Computed values

Formula & Symmetry & System & Theory & Remark & Result \\
\hline
Pt$_3$Ni$_5$ & Cmmm & Co$_{\mathrm{Pt}}$ (next to 8 Ni and 4 Pt), substituted fraction x = 1/12 & PET-OMat-S (machine-learned potential) & - & substitutional energy 0.0 eV \\
CoTi$_2$S$_4$ & C2/m & - & r²SCAN & - & closest atom–atom distance 2.300 Å \\
BaAg2Bi2 & P4/nmm & (100) surface, 4.9 Å film & GGA-PBEsol & doubtful & density of states within about 0.2 eV of the Fermi energy 0.304 states/eV per atom \\
Hf4ZrS8Te2 & C2/m & sheet, 2 layers & BEEF-vdW & - & electron affinity χ 5.2 eV \\
VFe$_2$PdPt$_5$ & Fmm2 & - & PBEsol+DMFT & - & theoretical electronic band gap 0.0 eV \\
InGaAlP3 & Cc & - & PET-OMat-S+D3(BJ) (machine-learned potential) & - & Voigt–Reuss–Hill shear modulus 41.11 GPa; E$_{VRH}$ 104.8 GPa; Hill-averaged Poisson ratio 0.274; empirically predicted hardness H$_V$ 6.208 GPa; longitudinal wave speed c$_L$ in a polycrystal 5.850 km/s; v$_t$ (polycrystal) 3.263 km/s \\
AgBSe$_2$ & - & Ge$_{\mathrm{B}}$ in a sheet, substituted fraction x = 1/8 & r²SCAN & doubtful & electron affinity χ 4.9 eV \\
ordered LaTe$_{0.25}$Se$_{0.5}$S$_{1.25}$ & P1 & - & r²SCAN & - & alloy formation enthalpy from the P1 parent compounds La$_4$Se$_3$S$_5$ and La$_4$Te$_3$S$_5$ 32.12 meV/atom \\
(010)-oriented lithium ozonide surface & Imm2 & t$_{film}$ = 5.0 Å & HSE & - & density of states within about 0.2 eV of the Fermi energy 0.131 states/eV per atom \\
LiNbO3-type zinc metagermanate & - & - & TASK & - & theoretical widest DOS gap near the Fermi level E$_F$ 3.239 eV; theoretical HOMO-LUMO gap 3.239 eV \\
Ba2GaSn6 & Fm-3m & Si substituting for Ga, 1 in 4 & SCAN+rVV10 & doubtful: it includes the strain energy of another functional's geometry & substitutional energy 1.0 eV \\
(100)-oriented Au$_2$SnBi surface & Pmmn & t$_{film}$ = 11.0 Å & r²SCAN & - & nearest-neighbor distance averaged over all atoms 2.834 Å; separation of the film's two opposite outermost atomic planes 8.778 Å; closest atom–atom distance 2.771 Å \\
(010)-oriented IrRh$_2$In$_3$ surface & Cmmm & t$_{film}$ = 6.6 Å & r²SCAN+SOC & doubtful: it includes the strain energy of another functional's geometry & surface energy σ 1.4 J m⁻² \\
(111)-oriented Cs$_2$MnBr$_6$ surface & Fm$\bar{3}$m & t$_{film}$ = 12.2 Å & PBEsol+U & doubtful: it includes the strain energy of another functional's geometry & surface energy σ 0.1 J m⁻² \\
Sr$_6$Ru$_3$O$_{14}$ & P3 & Ir$_{\mathrm{Ru}}$ (site 2 of 3), substituted fraction x = 1/6 & r²SCAN & not the ground state; doubtful: two programs disagree under PBEsol & density of states within about 0.4 eV of the Fermi energy 0.260 states/eV per atom; spin polarization P close to the Fermi level -59.57 %; net spin magnetization integrated over the cell 11 μB; maximum local spin moment 1.740 μB \\
MoP & P3m1 & Hf substituting for Mo, 1 in 18 & r²SCAN & - & substitutional energy -0.7 eV \\
HfZrSnS$_6$ & R3 & nanosheet, 1 monolayer & TASK & - & electron affinity χ 5.5 eV \\
Rb$_2$MgMnF$_6$ & P4/mmm & neutral Rb$_{\mathrm{i}}$, 30-atom supercell & optB86b-vdW+U & not the ground state; doubtful: the moment doesn't fit the electron count, so bands are partly filled on this k-mesh & net spin magnetization integrated over the cell 14.11 μB; maximum local spin moment 4.708 μB \\
Y$_2$Pt$_4$CuGe$_3$ & P$\bar{4}$m2 & neutral v$_{\mathrm{Pt}}$ (site 2 of 3), 30-atom supercell, elemental reference states & GGA-PBEsol & - & E$_f$ 1.1 eV \\
Ca$_2$YGa$_6$ & - & thin film exposing the (10$\bar{1}$0) face, approximately 13 Å in thickness, {11-20}-oriented with respect to the parent hexagonal axes & GGA-PBEsol & - & work function 4.1 eV \\
(11$\bar{2}$0)-oriented BaZn$_2$Al surface & R3m & t$_{film}$ = 6.5 Å & rMS-RPBEl & - & work function 3.0 eV \\
FeSi & Pm-3m & Pb substituting for Si, 1 in 16 & HSE & - & density of states within about 0.4 eV of the Fermi energy 0.085 states/eV per atom \\
Sc$_3$Sb$_2$Te & - & thin film exposing the (010) face, ≈12-Å-thick layer, film plane {110} in the underlying cubic frame & HSE & doubtful & work function 4.0 eV \\
BaSi4O9 & P-6c2 & - & r²SCAN & - & photon energy at which the absorption coefficient reaches 10 μm⁻¹ 7.682 eV; 589 nm reflectivity 6.269 %; real part of the complex refractive index at 589 nm 1.668; absorption index k at 589 nm 0.000; real part of the complex refractive index at 193 nm 1.893; absorption index k at 193 nm 0.017 \\
CsKLiAlH6 & F-43m & - & RPA@r²SCAN & doubtful: it includes the strain energy of another functional's geometry & alloy formation enthalpy from the Fm$\bar{3}$m parent compounds K$_2$LiAlH$_6$ and Cs$_2$LiAlH$_6$ 19.71 meV/atom \\
In3Al2P5 & C2/m & (100) surface, 16.2 Å film & SOGGA & - & work function 4.7 eV \\
(110)-oriented Sc$_5$CoGa$_4$ surface & P4/mmm & t$_{film}$ = 9.1 Å & GGA-PBEsol & - & density of states within about 0.2 eV of the Fermi energy 0.674 states/eV per atom; spin polarization P close to the Fermi level -0.82 %; maximum local spin moment 0.215 μB \\
TiNi$_{12}$Sb$_3$ & P4/mmm & Au$_{\mathrm{Ni}}$ (site 2 of 5), doped with 4.17% gold & GGA-PBEsol & - & density of states within about 0.4 eV of the Fermi energy 0.711 states/eV per atom \\
(110)-oriented MgLaNiAl surface & Cmc2$_1$ & t$_{film}$ = 11.9 Å & r²SCAN-L & - & density of states within about 0.2 eV of the Fermi energy 0.625 states/eV per atom \\
SrBi2O6 & P-31m & Ru substituting for Bi, 1 in 6 & PBEsol+SOC & - & theoretical HOMO-LUMO gap 0.388 eV \\
Pd4AgZn5 & P4/mmm & Pt substituting for Ag, 1 in 4 & LDA & - & density of states within about 0.4 eV of the Fermi energy 0.257 states/eV per atom \\
SnGe13 & R3m & neutral H interstitial, 42-atom cell & r²SCAN & - & theoretical HOMO-LUMO gap 0.000 eV \\